DFT results

K3Ag2NiBr9 (P21/m) by r2SCAN+U+rVV10 => electrons per atom (filled shells, Br 4p) 5.5, band centre from the Fermi level (filled shells, Br 4p) -2.03 eV
Ca1 O6 Rh3 (P2_1/m) by r2SCAN meta-GGA => electrons per atom (filled shells, Rh 4d) 7.2, band centre from the valence band top (filled shells, Rh 4d) -2.88 eV, electrons per atom (filled shells, O 2p) 4.9, band centre from the valence band top (filled shells, O 2p) -4.45 eV
Ba1 Bi1 O6 Sr1 Y1 (F-43m) by r2SCAN meta-GGA => electrons per atom (filled shells, Bi 6p) 1.1, band centre from the valence band top (filled shells, Bi 6p) -3.66 eV, electrons per atom (filled shells, O 2p) 5.1, band centre from the valence band top (filled shells, O 2p) -1.51 eV
LiFeP2O7 (P21) by r2SCAN+U => electrons per atom (filled shells, Fe 3d) 5.6, band centre from the valence band top (filled shells, Fe 3d) -5.63 eV, electrons per atom (filled shells, P 3p) 1.1, band centre from the valence band top (filled shells, P 3p) -5.22 eV, electrons per atom (filled shells, O 2p) 5.1, band centre from the valence band top (filled shells, O 2p) -2.84 eV
HoPd2Ge (Pnma) by r2SCAN meta-GGA => electrons per atom (filled shells, Ho 5d) 2.0, band centre from the Fermi level (filled shells, Ho 5d) -2.89 eV, electrons per atom (filled shells, Pd 4d) 9.3, band centre from the Fermi level (filled shells, Pd 4d) -3.58 eV, electrons per atom (filled shells, Ge 4s) 1.3, band centre from the Fermi level (filled shells, Ge 4s) -9.50 eV
Al3 Hf2 Pt1 (R-3m) by r2SCAN meta-GGA => electrons per atom (filled shells, Hf 5d) 3.1, band centre from the Fermi level (filled shells, Hf 5d) -1.99 eV, electrons per atom (filled shells, Pt 5d) 8.9, band centre from the Fermi level (filled shells, Pt 5d) -4.36 eV, electrons per atom (filled shells, Al 3p) 2.4, band centre from the Fermi level (filled shells, Al 3p) -3.75 eV
In1 O6 Pt1 Te1 (P4_2nm) by r2SCAN meta-GGA => electrons per atom (filled shells, Te 5s) 1.1, band centre from the Fermi level (filled shells, Te 5s) -10.63 eV, electrons per atom (filled shells, Te 5p) 1.4, band centre from the Fermi level (filled shells, Te 5p) -7.48 eV, electrons per atom (filled shells, O 2p) 4.8, band centre from the Fermi level (filled shells, O 2p) -4.91 eV
Ga1 Mn2 Pd5 (Pbam) by r2SCAN meta-GGA => electrons per atom (filled shells, Ga 4p) 2.3, band centre from the Fermi level (filled shells, Ga 4p) -3.82 eV
As1 Cr4 P3 (Pmm2) by r2SCAN meta-GGA => electrons per atom (filled shells, Cr 3d) 5.0, band centre from the Fermi level (filled shells, Cr 3d) -2.57 eV, electrons per atom (filled shells, As 4s) 1.6, band centre from the Fermi level (filled shells, As 4s) -11.51 eV, electrons per atom (filled shells, As 4p) 3.8, band centre from the Fermi level (filled shells, As 4p) -3.56 eV
Ga4 Sc2 Ti3 (P2_1/c) by r2SCAN meta-GGA => electrons per atom (filled shells, Ga 4p) 2.6, band centre from the Fermi level (filled shells, Ga 4p) -2.08 eV
Ca2NiCu3Sb4 (P-4m2) by r2SCAN meta-GGA => electrons per atom (filled shells, Ni 3d) 9.0, band centre from the Fermi level (filled shells, Ni 3d) -1.49 eV, electrons per atom (filled shells, Cu 3d) 9.8, band centre from the Fermi level (filled shells, Cu 3d) -3.51 eV, electrons per atom (filled shells, Sb 5s) 1.7, band centre from the Fermi level (filled shells, Sb 5s) -9.84 eV
Na3WF7 (Cm) by r2SCAN+U => electrons per atom (filled shells, W 5d) 3.3, band centre from the valence band top (filled shells, W 5d) -3.81 eV, electrons per atom (filled shells, F 2p) 5.7, band centre from the valence band top (filled shells, F 2p) -4.62 eV